Computed values

Calculations on H$_2$O$_2$-induced Si–C bond oxidation in aqueous medium for a cluster mimicking low-k SiOC:H (Si(OSiH$_3$)(OH)$_2$-CH$_3$) (3 more waters included explicitly, 1 mol dm⁻³ etchant, oxidation proceeds stepwise) with ωB97M-V/C-PCM//B3LYP-D4 (remark: this method missed its lab check; the change with temperature is unreliable; probably too high, as this functional overestimates saddles with a long O-O bond) yield a lg(k/s⁻¹) per bond from Eyring theory at 80 °C and c(etchant) = 1 mol/L of -14.3. With PBE0-D3(BJ)/SMD//B3LYP-D4, we obtain for silicon–silicon bond cleavage of SiH$_3$–SiH$_3$ by water in aqueous solution, modelling silicon (+2 explicit H2O, pure H2O, direct, no adduct) (remark: this method missed its lab check; the change with temperature is unreliable) a base-10 logarithm of the per-bond Eyring rate (s⁻¹) in neat water at 80 °C of -9.3 and a base-10 logarithm of the per-bond Eyring rate (s⁻¹) in neat water at 160 °C of -6.6. Calculations on the neutral aqueous hydrolysis of SiH(SiH$_3$)F-H (a molecular model of silicon) at the Si–H bond (microsolvated by 3 additional waters, in pure water, associative channel) with LC-ωPBE-D3(BJ)/SMD//B3LYP-D4 (remark: this method missed its lab check; the change with temperature is unreliable) yield a base-10 logarithm of the per-bond Eyring rate (s⁻¹) in neat water at 80 °C of 1.1 and a base-10 logarithm of the per-bond Eyring rate (s⁻¹) in neat water at 160 °C of 2.0. Calculations on the aqueous cleavage of the Si-O bond of Si(C$_2$H$_5$)(CH$_3$)$_2$-OSiH$_3$ (a cluster model of a silylated oxide or low-k film) by acid hydrolysis with H$_3$O⁺ (reactants plus 3 explicit H2O, etchant conc. 1 M, direct non-adduct route) with r2SCAN-D4/SMD//B3LYP-D4 (remark: this method missed its lab check; the change with temperature is unreliable; probably too high, as the hydronium must stay beside the bond) yield a lg(k/s⁻¹) per bond from Eyring theory at 80 °C and c(etchant) = 1 mol/L of -4.3 and a lg(k/s⁻¹) per bond from Eyring theory at 160 °C and c(etchant) = 1 mol/L of -2.7. With ωB97M-V/C-PCM//B3LYP-D4, we obtain for the aqueous cleavage of the Si-Si bond of SiF3-Si(SiH3)(GeH3)2 (a cluster model of SiGe) by HF (3 further explicit waters, etchant at 1 mol/L, associative path) (remark: this method missed its lab check; the change with temperature is unreliable; B3LYP-D4 and ωB97M-V disagree, so the saddle may be misplaced; a lower path may exist) a lg(k/s⁻¹) per bond from Eyring theory at 80 °C and c(etchant) = 1 mol/L of -2.5. With LC-ωPBE-D3(BJ)/SMD//B3LYP-D4, we obtain for the aqueous cleavage of the Si-N bond of Si(NHSiH3)2(OH)-NHSiH3 (a cluster model of silicon nitride) by F⁻ with NH4⁺ (3 further explicit waters, etchant at 1 mol/L, its parts already together, associative path) (remark: this method missed its lab check; the change with temperature is unreliable; ωB97M-V's Si-N barriers are far below those from measured etch rates) a decadic logarithm of the Eyring–Polanyi rate per bond in s⁻¹ at 80 °C with the pre-formed etchant complex at 1 mol dm⁻³ of 3.8. Calculations on the aqueous cleavage of the In-O bond of In(OH)2(H2O)-OZn(OH)(H2O)2 (a cluster model of an oxide of In, Ga, Zn or Sn, such as IGZO or ITO) by water (microsolvated by 3 additional waters, hydrolysis in pure water) with ωB97M-V/C-PCM//B3LYP-D4 (remark: this method missed its lab check; the change with temperature is unreliable; the metal has fewer neighbors than in many solids, so may react far more easily than its film; the metal may hold too few waters; ωB97M-V's barriers on metals are below measured ones; forms with a further bridge, which can be much lower, were left out) yield a base-10 logarithm of the per-bond Eyring rate (s⁻¹) in neat water at 80 °C of 7.7 and a base-10 logarithm of the per-bond Eyring rate (s⁻¹) in neat water at 160 °C of 8.8. Calculations on the oxidative attack of peracetic acid on the Ge–Si bond of GeH(SiH$_3$)$_2$–SiH$_3$ (a cluster mimicking SiGe) in aqueous medium (microsolvated by 3 additional waters, 1 mol/L etchant, concerted oxidation) with r2SCAN-D4/SMD//B3LYP-D4 (remark: this method missed its lab check; ωB97M-V's barriers for Ge and SiGe are far above those from measured etch rates) yield a lg(k/s⁻¹) per bond from Eyring theory at 25 °C and c(etchant) = 1 mol/L of 1.1. Calculations on Si–Ge bond scission in aqueous SiH$_2$(OH)-GeH$_3$, a molecular model of SiGe, by H2O with the aid of H$_3$PO$_4$ (reactants plus 3 explicit H2O, etchant conc. 1 M, direct non-adduct route) with PBE0-D3(BJ)/SMD//B3LYP-D4 (remark: this method missed its lab check; the change with temperature is unreliable; ωB97M-V's barriers for Ge and SiGe are far above those from measured etch rates) yield a lg(k/s⁻¹) per bond from Eyring theory at 80 °C and c(etchant) = 1 mol/L of -3.0 and a lg(k/s⁻¹) per bond from Eyring theory at 160 °C and c(etchant) = 1 mol/L of -1.8. Calculations on breaking of the Si–H bond in SiH$_3$-H by HF plus H$_3$O⁺ in water (microsolvated by 3 additional H2O, c(preassociated etchant) = 1 mol/L, direct path without an adduct) with LC-ωPBE-D3(BJ)/SMD//B3LYP-D4 (remark: this method missed its lab check; the change with temperature is unreliable) yield a decadic logarithm of the Eyring–Polanyi rate per bond in s⁻¹ at 80 °C with the pre-formed etchant complex at 1 mol dm⁻³ of -2.9. Calculations on Si–Si bond rupture in aqueous medium with OH⁻ as the etching species (silicon represented by the cluster Si(SiH$_3$)F$_2$–SiH$_3$) (associative attack at 1 molar etchant, with 4 more water molecules included explicitly) with ωB97M-V/C-PCM//B3LYP-D4 (remark: this method missed its lab check; the change with temperature is unreliable) yield a lg(k/s⁻¹) per bond from Eyring theory at 80 °C and c(etchant) = 1 mol/L of 6.7. With ωB97M-V/C-PCM//B3LYP-D4, we obtain for the aqueous cleavage of the Si-O bond of Si(OH)3-OAs(OH)2 (a cluster model of arsenic-doped oxide) by HO2⁻ (keeping its O-O bond) (associative attack at 1 molar etchant, with 3 more water molecules included explicitly) (remark: this method missed its lab check; the change with temperature is unreliable) a lg(k/s⁻¹) per bond from Eyring theory at 80 °C and c(etchant) = 1 mol/L of 7.0. With r2SCAN-D4/SMD//B3LYP-D4, we obtain for the aqueous cleavage of the Si-Ge bond of Si(GeH3)2(OH)-GeH3 (a cluster model of SiGe) by OH⁻ with N(CH3)4⁺ (3 further explicit waters, etchant at 1 mol/L, its parts already together, associative path) (remark: this method missed its lab check; the change with temperature is unreliable; ωB97M-V's barriers for Ge and SiGe are far above those from measured etch rates) a decadic logarithm of the Eyring–Polanyi rate per bond in s⁻¹ at 80 °C with the pre-formed etchant complex at 1 mol dm⁻³ of 4.3. With LC-ωPBE-D3(BJ)/SMD//B3LYP-D4, we obtain for OH⁻ attack on SiH(OH)$_2$-H in water leading to Si–H cleavage (associative attack at 1 molar etchant, with 3 more water molecules included explicitly) (remark: this method missed its lab check; the change with temperature is unreliable) a lg(k/s⁻¹) per bond from Eyring theory at 80 °C and c(etchant) = 1 mol/L of 4.3. Calculations on the aqueous cleavage of the Ge-O bond of Ge(OH)3-OSiH3 (a cluster model of SiGe's oxide) by H3PO4 (2 further explicit waters, etchant at 1 mol/L, associative path) with LC-ωPBE-D3(BJ)/SMD//B3LYP-D4 (remark: this method missed its lab check; the change with temperature is unreliable) yield a lg(k/s⁻¹) per bond from Eyring theory at 80 °C and c(etchant) = 1 mol/L of 4.8 and a lg(k/s⁻¹) per bond from Eyring theory at 160 °C and c(etchant) = 1 mol/L of 4.3. With r2SCAN-D4/SMD//B3LYP-D4, we obtain for OH⁻ attack on a GeH$_2$(OH)-SeGeH$_3$ cluster representing GeSe with Ge–Se bond rupture in aqueous medium (reactants plus 3 explicit H2O, etchant conc. 1 M, direct non-adduct route) (remark: this method missed its lab check; the change with temperature is unreliable) a lg(k/s⁻¹) per bond from Eyring theory at 80 °C and c(etchant) = 1 mol/L of 6.5. With DLPNO-CCSD(T)/CBS//B3LYP-D4 plus ωB97M-V/SMD solvation, we obtain for the aqueous oxidation of the Si-Si bond of SiH(NH2)2-SiH3 (a cluster model of silicon-rich nitride) by HO2⁻ (3 more waters included explicitly, 1 mol dm⁻³ etchant, oxidation proceeds stepwise) (remark: this method missed its lab check; the change with temperature is unreliable; probably overstates the barrier, as another protonated group would leave first) a lg(k/s⁻¹) per bond from Eyring theory at 80 °C and c(etchant) = 1 mol/L of 6.7. Calculations on the aqueous cleavage of the Si-Si bond of SiH(OH)-Si on an edge of a ten-atom cage cut from silicon and capped with H, as on a (100) face (a cluster model of silicon) by acid hydrolysis with H3O⁺ (reactants plus 3 explicit H2O, etchant conc. 1 M, direct non-adduct route) with LC-ωPBE-D3(BJ)/SMD//B3LYP-D4 (remark: this method missed its lab check; the change with temperature is unreliable; probably too high, as the hydronium must stay beside the bond) yield a lg(k/s⁻¹) per bond from Eyring theory at 80 °C and c(etchant) = 1 mol/L of -11.5 and a lg(k/s⁻¹) per bond from Eyring theory at 160 °C and c(etchant) = 1 mol/L of -9.1. Calculations on the oxidation of the Si-Si bond in the silicon cluster model Si(SiH$_3$)$_3$-SiH$_3$ by aqueous H$_2$O$_2$/HF (microsolvated by 3 additional waters, 1 M etchant with its components preassociated, oxidation via a stepwise route) with LC-ωPBE-D3(BJ)/SMD//B3LYP-D4 (remark: this method missed its lab check; the change with temperature is unreliable) yield a decadic logarithm of the Eyring–Polanyi rate per bond in s⁻¹ at 80 °C with the pre-formed etchant complex at 1 mol dm⁻³ of -10.5. With LC-ωPBE-D3(BJ)/SMD//B3LYP-D4, we obtain for aqueous Si–H hydrolysis on silicon with NH$_3$ as promoter (cluster model: Si(SiH$_3$)$_2$(OH)-H) (associative attack at 1 molar etchant, with 3 more water molecules included explicitly) (remark: this method missed its lab check; the change with temperature is unreliable; rough, as its top isn't a saddle) a lg(k/s⁻¹) per bond from Eyring theory at 80 °C and c(etchant) = 1 mol/L of 0.4. Calculations on Ge-H oxidation in Ge(GeH$_3$)(SiH$_3$)$_2$-H (SiGe model cluster) by CH3COOOH(aq) (microsolvated by 3 additional waters, 1 mol/L etchant, concerted oxidation) with r2SCAN-D4/SMD//B3LYP-D4 (remark: this method missed its lab check; the change with temperature is unreliable; B3LYP-D4 and ωB97M-V disagree, so the saddle may be misplaced; ωB97M-V's barriers for Ge and SiGe are far above those from measured etch rates) yield a lg(k/s⁻¹) per bond from Eyring theory at 80 °C and c(etchant) = 1 mol/L of 2.8. Calculations on the aqueous cleavage of the P-O bond of PO(OH)2-OPO(OH)2 (a cluster model of phosphosilicate glass) by F⁻ (associative attack at 1 molar etchant, with 3 more water molecules included explicitly) with PBE0-D3(BJ)/SMD//B3LYP-D4 (remark: this method missed its lab check; the change with temperature is unreliable) yield a lg(k/s⁻¹) per bond from Eyring theory at 80 °C and c(etchant) = 1 mol/L of -1.8. Calculations on wet-chemical Ge-Si bond oxidation in SiGe (Ge(SiH$_3$)$_3$-SiH$_3$ cluster) by aqueous H$_2$O$_2$ containing NH$_3$ (microsolvated by 3 additional waters, 1 M etchant with its components preassociated, oxidation via a stepwise route) with LC-ωPBE-D3(BJ)/SMD//B3LYP-D4 (remark: this method missed its lab check; the change with temperature is unreliable; ωB97M-V's barriers for Ge and SiGe are far above those from measured etch rates) yield a decadic logarithm of the Eyring–Polanyi rate per bond in s⁻¹ at 80 °C with the pre-formed etchant complex at 1 mol dm⁻³ of -3.8. Calculations on the aqueous cleavage of the Ge-Ge bond of Ge(OGeH3)2(GeH3)-GeH3 (a cluster model of germanium under its native oxide) by F⁻ (reactants plus 3 explicit H2O, etchant conc. 1 M, direct non-adduct route) with PBE0-D3(BJ)/SMD//B3LYP-D4 (remark: this method missed its lab check; the change with temperature is unreliable; ωB97M-V's barriers for Ge and SiGe are far above those from measured etch rates) yield a lg(k/s⁻¹) per bond from Eyring theory at 80 °C and c(etchant) = 1 mol/L of -7.5. Calculations on HF$_2$⁻ attack on a Si(OSiH$_3$)(OH)$_2$-OSiH$_3$ cluster representing SiO$_2$ with Si–O bond rupture in aqueous medium (associative attack at 1 molar etchant, with 4 more water molecules included explicitly) with LC-ωPBE-D3(BJ)/SMD//B3LYP-D4 (remark: this method missed its lab check; the change with temperature is unreliable) yield a lg(k/s⁻¹) per bond from Eyring theory at 80 °C and c(etchant) = 1 mol/L of 3.3. With ωB97M-V/C-PCM//B3LYP-D4, we obtain for the oxidation of the Si–Ge bond in the SiGe cluster model SiH(OH)$_2$-GeH$_3$ by ClO⁻ in water (3 more waters included explicitly, 1 mol dm⁻³ etchant, oxidation proceeds stepwise) (remark: this method missed its lab check; the change with temperature is unreliable; only the oxidant's O transfer was searched, and its Cl transfer may be much faster; ωB97M-V's barriers for Ge and SiGe are far above those from measured etch rates) a lg(k/s⁻¹) per bond from Eyring theory at 80 °C and c(etchant) = 1 mol/L of 6.2. With LC-ωPBE-D3(BJ)/SMD//B3LYP-D4, we obtain for the aqueous cleavage of the Si-N bond of SiF3-NHBH2 (a cluster model of SiBN) by water (helped by H3PO4) (3 further explicit waters, etchant at 1 mol/L, associative path) (remark: this method missed its lab check; the change with temperature is unreliable; ωB97M-V's Si-N barriers are far below those from measured etch rates) a lg(k/s⁻¹) per bond from Eyring theory at 80 °C and c(etchant) = 1 mol/L of 2.4 and a lg(k/s⁻¹) per bond from Eyring theory at 160 °C and c(etchant) = 1 mol/L of 2.3. Calculations on the aqueous cleavage of the Ge-N bond of GeF3-NHGe(OH)3 (a cluster model of the oxidised surface of a nitride of Ge) by HF (3 further explicit waters, etchant at 1 mol/L, associative path) with LC-ωPBE-D3(BJ)/SMD//B3LYP-D4 (remark: this method missed its lab check; the change with temperature is unreliable) yield a lg(k/s⁻¹) per bond from Eyring theory at 80 °C and c(etchant) = 1 mol/L of 4.5. With DLPNO-CCSD(T)/CBS//B3LYP-D4 plus ωB97M-V/SMD solvation, we obtain for the aqueous SiF$_3$-OSiH$_3$ + HF reaction (Si–O cleavage, SiO$_2$ cluster model) (1 explicit waters beyond the reactants, c(etchant) = 1 mol/L, associative) (remark: this method missed its lab check; the change with temperature is unreliable) a lg(k/s⁻¹) per bond from Eyring theory at 80 °C and c(etchant) = 1 mol/L of 1.6. Calculations on the aqueous cleavage of the Sn-O bond of Sn(OH)3-OGa(OH)2(H2O) (a cluster model of an oxide of In, Ga, Zn or Sn, such as IGZO or ITO) by acid hydrolysis with H3O⁺ (with 3 extra water molecules treated explicitly, 1 mol L⁻¹ etchant, via hydrolysis) with LC-ωPBE-D3(BJ)/SMD//B3LYP-D4 (remark: this method missed its lab check; the change with temperature is unreliable; the metal has fewer neighbors than in many solids, so may react far more easily than its film; the metal may hold too few waters; ωB97M-V's barriers on metals are below measured ones; forms with a further bridge, which can be much lower, were left out) yield a lg(k/s⁻¹) per bond from Eyring theory at 80 °C and c(etchant) = 1 mol/L of 5.1 and a lg(k/s⁻¹) per bond from Eyring theory at 160 °C and c(etchant) = 1 mol/L of 6.4. Calculations on the aqueous Si(OH)$_2$F-OSiH$_3$ + H$_3$PO$_4$ reaction (Si–O cleavage, SiO$_2$ cluster model) (associative attack at 1 molar etchant, with 4 more water molecules included explicitly) with PBE0-D3(BJ)/SMD//B3LYP-D4 (remark: this method missed its lab check; the change with temperature is unreliable) yield a lg(k/s⁻¹) per bond from Eyring theory at 80 °C and c(etchant) = 1 mol/L of 2.3 and a lg(k/s⁻¹) per bond from Eyring theory at 160 °C and c(etchant) = 1 mol/L of 2.3. Calculations on the aqueous Ga(OH)$_2$(H$_2$O)-SbH$_2$ + HF reaction (Ga–Sb cleavage, GaSb cluster model) (3 additional explicit water molecules, 1 M etchant, pathway in which the metal first binds the incoming group) with ωB97M-V/SMD//B3LYP-D4 (remark: this method missed its lab check; the metal has fewer neighbors than in many solids, so may react far more easily than its film; the metal may hold too few waters; ωB97M-V's barriers on metals are below measured ones) yield a lg(k/s⁻¹) per bond from Eyring theory at 25 °C and c(etchant) = 1 mol/L of -5.8.